DFT results

With PET-OMat-S (machine-learned potential), we obtain for AuCu2In [P3m1] (remark: doubtful: it relaxed to a cell whose proportions differ from the given one's by over 8%) a V/N of 16.9 A^3/atom.
With r²SCAN, we obtain for Ta3W3Al2 [R32] an elastic stiffness c33 of 341.2 GPa, an elastic stiffness c44 of 108.0 GPa, a νH of 0.314, a polycrystalline P-wave velocity of 4.855 km/s, a transverse wave speed cT in a polycrystalline solid of 2.527 km/s and a θD from elastic constants of 332.1 K.
Calculations on hR3-CaSi2 with LDA yield an average DOS within approximately ±0.2 eV of the Fermi level of 0.249 states/eV per atom and an average Fermi velocity of 4.112 10⁵ m/s.
With r²SCAN, we obtain for Pd2CuIn [P3m1] (remark: without LO-TO splitting) a top zone-centre optical mode of 228 1/cm.